DFT results

Mg2Ir5BeB2 (P4/mbm), r2SCAN structure | LAK + Boltzmann transport with a constant mean free path (remark: the same calculation in r2SCAN missed its lab check; may not be converged; so anisotropic that a polycrystal's value can lie far from the mean) | Hall carrier concentration nH at 295 K (from the magnitude of the mean RH): 3.47 ×10²² cm⁻³ | Hall mobility μH at 295 K per nanometer of mean free path: 1.48 cm² V⁻¹ s⁻¹